Computed values

Compound, Space group, Theory, Result
trigonal CBi, P3̄, r²SCAN+rVV10, volume 22.1 Å³ per atom
Mg2Ta3Be12C10, P4/mmm, PBEsol, bulk modulus 197 GPa